First-principles data

RhVSe4 [P-42m, #111] by GGA-PBEsol → E_form -0.26 eV/atom
ThPt [Cmcm, #63] by r2SCAN, from the Fermi surface → mean free-carrier plasma frequency ω_pl 5.05 eV
Sn3O4 [Pccn, #56] by r2SCAN with independent particles and HSE06's gap → ε_∞ (IPA) 4.69, variation of the optical absorption onset with polarisation 0.13 eV, theoretical maximum solar cell efficiency for a film 500 nm thick 2.3 %, α at λ = 589 nm 0.00 per μm
orthorhombic CaCl2 [Pnnm] by r²SCAN → clamped-ion dielectric permittivity ε(∞) 2.71
α-Li2O by PBE0 → E_form -1.90 eV/atom [experiment: formation enthalpy -597.9 kJ/mol (cubic, 298.15 K)]
Ba2CaSeO6 [Fm-3m, #225], window: 700 1400 by r²SCAN → position of the strongest Raman peak between 700 and 1400 cm⁻¹ 712 cm-1, absolute Raman efficiency of the dominant line in the 700–1400 cm⁻¹ window 164.7 10⁻⁹ per cm and steradian, total Raman scattering efficiency in the 700–1400 cm⁻¹ range (excluding LO modes) 164.7 10⁻⁹ per cm and steradian, area of the strongest Raman peak at 700–1400 cm⁻¹ normalized to the total area above 50 cm⁻¹ (LO phonons omitted) 49 %, maximum phonon frequency ω_max at the Gamma point (no NAC) 712 cm-1
CaSnSiS4 [Pnma, #62] by r2SCAN+rVV10 → calculated Kane parameter E_p for the transition across the lowest direct bandgap 0.85 eV
Ba2TiPoO6 [Fm-3m, #225] by r2SCAN+rVV10 → net spin moment 0.00 μ_B/atom